Within PBEsol, the band of the bend of CH bonded to two C (the 4th highest in wavenumber of 7 such; 2 modes per cell) at the reacting site after the step O-H* + SiPh(OMe)3 → O-SiPh(OMe)2* + MeOH on (101) surface of α-cristobalite SiO2 with 4.9 Q³ silanols/nm² (A_cell = 1.6 nm²) (remark: not checked against measurements; the product may have lower forms; rough, from few k-points) is found to have a total in-plane IR intensity per cell (both components added) of 0.2 km/mol.
Within PBEsol, the band of the Ge-H stretch of GeH bonded to three Si (one mode per cell) at the reacting site after the step SiH4(g) → SiH3* + H* (at neighbouring atoms of two dimers in one row (bare Ge and bare Ge)) on clean Si(001)-2×1 (2.4 nm² cell) (remark: not checked against measurements; the product may have lower forms) is found to have an infrared intensity per cell for polarization perpendicular to the surface of 15 km/mol.
The band of the antisymmetric Si-N stretch of N bonded to Hf and two Si (mixed with the Hf-N stretch of N bonded to Hf and two Si; one mode per cell) at the reacting site after the step Hf(NEtMe)4 → Hf(NEtMe)3* + NEtMe* on clean β-Si3N4(0001) slab (A_cell = 1.5 nm²) was studied in rev-vdW-DF2 (remark: not checked against measurements; the product may have lower forms), where its infrared intensity per cell for polarization perpendicular to the surface equals 75 km/mol.
Within PBEsol, the band of the Si-N stretch of N bonded to two C and Si (one mode per cell) at the reacting site after the step O-H* + SiMe2(NMe2)2 → O-SiMe2(NMe2)* + HNMe2 on hydroxylated α-Al2O3(0001), with 15.3 bridging OH per nm² (1.4 nm² cell) (remark: not checked against measurements; the product may have lower forms) is found to have an infrared intensity per cell for polarization perpendicular to the surface of 3.2 km/mol.